A freestanding 0.92-nm-diameter nanowire oriented along the [100] direction of Cu (space group Fm-3m, #225) (21-atom repeat unit, axial transport at 300 K, atomic-sphere projection) was studied in r2SCAN, where its fraction of the ballistic conductance carried by undercoordinated atoms equals 76.0 %.

Within HSE06, a Ti-for-Al substitution (Ti_Al) in GaAl7N8 (space group Cm, #8) (chemically ordered alloy, 4b site, 4 N neighbors, mean bond length 1.89 Å) (remark: this method missed its lab check) is found to have a maximum stable charge state, q_max of 1 e and a lowest stable defect charge state of -1 e.

WAl12 (space group Im-3, #204) (r2SCAN-relaxed structure) was studied in HSE06, where its vF (Fermi-surface average) equals 7.02 ×10⁵ m/s.

gaseous GeClI (name: chloroiodogermylene) was studied in r2SCAN-D4//ωB97X-D3(BJ) (remark: not checked against measurements; probably a little low, as the bonds to iodine come out too short), where its electron affinity at the fixed neutral geometry equals 1.48 eV and its first VDE of the corresponding monoanion equals 1.86 eV.

Ru6 cluster adsorbed on clean TaC(100) (lowest-energy isomer identified, without surface reaction) was studied in PBEsol (remark: the same calculation in r2SCAN+rVV10 missed its lab check; a larger cell may hold a lower, longer shape), where its per-atom dissociation energy of the supported cluster into isolated adatoms equals 0.92 eV, its reaction energy for cluster(N) → cluster(N−1) + isolated adatom, all adsorbed equals 1.36 eV, its formation energy per atom with respect to bulk metal equals 1.18 eV, its average binding energy per atom of the supported cluster, free-atom reference (positive = bound) equals 6.59 eV, its E_frag (4 + 2 atoms, fragments adsorbed) equals 1.34 eV and its E_frag (3 + 3 atoms, fragments adsorbed) equals 1.41 eV.

Within rev-vdW-DF2, Mo(cyclo[CCHCHCHCH]) adsorbed on Si-terminated tetragonal MoSi2(112) (remark: this method missed its lab check) is found to have an E_form (ref. Mo(s), CH4(g), H2(g)) of 4.01 eV.

an isolated pair of neutral Ni and Lu atoms (lowest electronic state found, relative to the separate atoms) was studied in scalar-relativistic Hartree-Fock (remark: not checked against measurements), where its interatomic potential at 0.7 Å equals 689.5 eV, its interatomic potential at 0.8 Å equals 381.9 eV, its interatomic potential at 0.9 Å equals 220.5 eV, its interatomic potential at 1 Å equals 132.0 eV, its interatomic potential at 1.1 Å equals 80.96 eV and its interatomic potential at 1.2 Å equals 50.38 eV.

wurtzite AlN with Sc on 50% of the cation sites ((0001) film at -1% biaxial strain, one quasi-random Al24Sc24N48 cell, uniform polarization reversal through the layered hexagonal structure) was studied in r2SCAN (remark: the same calculation in r2SCAN+rVV10 missed its lab check; real films switch at far lower fields), where its intrinsic Ec from the steepest slope of the path (forward) equals 16.0 MV/cm and its intrinsic coercive field from max. dE/dP along the path, backward switching equals 15.5 MV/cm.

A Zn atom (bonded to 4 O; to 5 O without the defect; 3.69 Å from the defect) at interstitial H (charge +1; as a hydroxyl; nearest metals In at 2.4 Å, In at 2.6 Å, Ga at 2.9 Å, Ga at 3.0 Å and Zn at 3.2 Å) in low-density amorphous structure of InGaZnO4 at 5.24 grams per cubic centimetre was studied in HSE06 on r2SCAN geometries (remark: such values missed their lab check; a learned potential made the glass), where its ⁶⁷Zn NQCC (C_Q) equals 15.5 MHz.

Within PBE0-D3(BJ)//ωB97X-D3(BJ), the gas-phase dissociation Ru(Me-amd)2(CO) → Ru(Me-amd)2 + CO (Me-amd: N,N'-dimethylacetamidinato) (remark: not checked against measurements) is found to have a D_0 of 1.89 eV.

Within r2SCAN on r2SCAN+rVV10 geometries, an Al atom (bonded to 3 C, and to Si and Ti of the surface) of intact adsorbed AlEt3 on pristine (001) facet of C54-type TiSi2 (surface coverage 0.64 nm⁻²) (remark: the thin slab distorts; the surface is metastable, as it has a lower form) is found to have a ground-state QTAIM charge of Al of 2.18 e, an atoms-in-molecules (AIM) charge on Al with the core vacancy present and its charge counted of 1.60 e and a core-hole-induced increase in the adsorbate's Bader electron count (overestimates CT) of 1.10.

the gas-phase dissociative ionization e⁻ + SnH2Et → SnHEt⁺ + H + 2 e⁻ was studied in ωB97M-V//ωB97X-D3(BJ) (remark: not checked against measurements), where its thermodynamic energy threshold E_thr at 0 K equals 9.87 eV.

Within r2SCAN+rVV10, wurtzite GaN alloyed with Gd at 8.33% of the cation sites ((0001) epitaxial film, biaxial strain of 0%, alloy modelled by one Ga44Gd4N48 SQS, spatially uniform P reversal passing through hexagonal BN-like layers) (remark: 4f levels left out) is found to have a saddle-point volume per cation site of 23.33 Å³, a c/a ratio at the transition state of 1.591 and a theoretical E_gap (at the transition state) of 2.23 eV.

Within rev-vdW-DF2, cyclo[CH(Si)CHCHCHCH] adsorbed on Si-terminated Mo3Si(110) (remark: this method missed its lab check) is found to have an E_form (ref. SiH4(g), CH4(g), H2(g)) of 5.01 eV.

Within ωB97M-V/SMD//B3LYP-D4 with no outer waters, [RuOF4(H2O)] in aqueous solution (octahedral structure, 2S + 1 = 3) is found to have a highest occupied MO energy of -11.826 eV, an E(LUMO) (may correspond to a diffuse state) of -3.847 eV, a Gibbs energy of solvation in a continuum solvent of -56.0 kJ mol⁻¹ and a dipole moment of 4.62 D.

Tetrakis(tert-butoxo)hafnium adsorbed on a full inhibitor layer of acetic acid (bound by AcOH + NH2* → C2H3O2* + NH3; 4.3 per nm²), less one molecule per cell, on amorphous Si3N4 with 4.3 NH2 and 4.3 NH per nm² (1.16 nm² cell) was studied in transition-state theory on r2SCAN+rVV10 (remark: not checked against measurements; crowded by its periodic images; one patch of a glass that a learned potential made; the slab has a lower form; with estimated vibrations), where its Arrhenius activation energy Ea,des for desorption of the intact molecule, T = 250 °C equals 1.24 eV, its log₁₀ of the Arrhenius prefactor for desorption of the intact molecule, in s⁻¹, at 250 °C equals 24.6, its log10 of the rate coefficient for molecular desorption in s⁻¹ at 150 °C equals 9.8 and its log10 of the rate coefficient for molecular desorption in s⁻¹ at 250 °C equals 12.6.